| formula | case | functional | remark | result |
|---|---|---|---|---|
| hydroxylated monoclinic ZrO2(-111), with 4.5 bridging OH per nm² | reaction C6H11O* + H* → C6H12O at a full inhibitor layer of 3-hexyne (bound by hexyne + H* → C6H11*; 3.0 per nm²), 1.33 nm² cell | transition-state theory on ωB97M-V//r2SCAN+rVV10 | r2SCAN+rVV10 missed its lab check on layers' densities and losses; the loss may only thin the layer | log10 of the net rate per site in s⁻¹, ignoring competing reactions (150 °C) -10.4; log10 of the net rate per site in s⁻¹, ignoring competing reactions (250 °C) -4.8; log10 of the net rate per site in s⁻¹, ignoring competing reactions (350 °C) -0.9; log10 of the net rate per site in s⁻¹, ignoring competing reactions (450 °C) 1.8 |
| hydrolytic scission, facilitated by aqueous H3PO4, of the silicon–nitrogen bond in SiH2(NH2)-NHSiH3 (a cluster representing hydrogen-rich nitride or polysilazane) | 3 additional explicit water molecules, 1 M etchant, associative mechanism | PBE0-D3(BJ)/SMD//B3LYP-D4 | this method missed its lab check; the change with temperature is unreliable; probably overstates the barrier, as another protonated group would leave first; ωB97M-V's Si-N barriers are far below those from measured etch rates | log10 of the Eyring rate per bond in s⁻¹ (80 °C, 1 mol/L of etchant) 7.6; log10 of the Eyring rate per bond in s⁻¹ (160 °C, 1 mol/L of etchant) 8.4 |
| C_O in a stack of (010)-oriented m-HfO2 between (001)-oriented TiN electrodes with an O excess of 7.5 nm⁻² | distance to the outermost electrode plane 1.0 Å, interface 1, neighbours: 1 Hf, 1 Ti, sheet density 9.4×10¹³ cm⁻² | GGA-PBEsol | one site in one model; the defect moves or rebonds away from this site; only its sign was checked against measurements | shift of the electron barrier (positive if the effective work function rises) -0.13 eV |
| molybdenum vacancy on the (110) face of body-centered cubic molybdenum | without surface reconstruction | r2SCAN + transition-state theory with r2SCAN vibrations | this method missed its lab check on pure metals' adatoms | log10 of the defect's own diffusion coefficient in cm²/s at 300 °C (across [001]) -13.2; log10 of the surface mass-transport diffusivity δD in cm³/s at 100 °C (across [001]) -47.4; log10 of the surface mass-transport diffusivity δD in cm³/s at 300 °C (across [001]) -33.7; log10 of the surface mass-transport diffusivity δD in cm³/s at 400 °C (across [001]) -29.9 |